When a (11-20)-oriented surface of AlInV<sub>4</sub>C<sub>2</sub> (P-6m2) (d<sub>slab</sub> = 5.9 Å) is calculated with r2SCAN+D3(BJ)-ATM, the surface energy is 2.8 J/m².